Formula & Space group & Theory & Bulk modulus [GPa] \\
\hline
rhombohedral NiCo$_8$Hf$_3$ & R3m & r2SCAN meta-GGA & 182 \\
LiCaAlN2 & P21/c & r2SCAN meta-GGA & 118 \\
trigonal Pd$_2$ScLaGe$_2$ & P$\bar{3}$m1 & r2SCAN meta-GGA & 108 \\
orthorhombic CuAgPO$_4$ & Pbca & r2SCAN meta-GGA & 76 \\
rhombohedral Tl$_2$Li$_5$ & R$\bar{3}$m & r2SCAN meta-GGA & 26 \\
cubic ZnMg$_3$N & Pm$\bar{3}$m & r2SCAN meta-GGA & 79 \\
tetragonal Sn$_3$ZnPd$_4$Ca$_2$ & P$\bar{4}$m2 & r2SCAN meta-GGA & 84 \\
orthorhombic PdZr$_2$N & Cmcm & r2SCAN meta-GGA & 184 \\
cubic IrVTaTi & F$\bar{4}$3m & r2SCAN meta-GGA & 215 \\
CaNi2In & Pmma & r2SCAN meta-GGA & 74 \\
rhombohedral Zn$_{17}$Pu$_2$ & R$\bar{3}$m & r2SCAN meta-GGA & 91 \\
VCoAl5 & P4/mmm & r2SCAN meta-GGA & 117 \\
monoclinic RbHS$_2$O$_7$ & P2$_1$/c & r2SCAN meta-GGA & 14 \\
orthorhombic In$_6$Mg$_5$Y & Immm & r2SCAN meta-GGA & 50 \\
orthorhombic HfSc$_3$As$_4$ & Cmmm & r2SCAN meta-GGA & 102 \\
BaCeO3 & Pnma & r2SCAN meta-GGA & 120 \\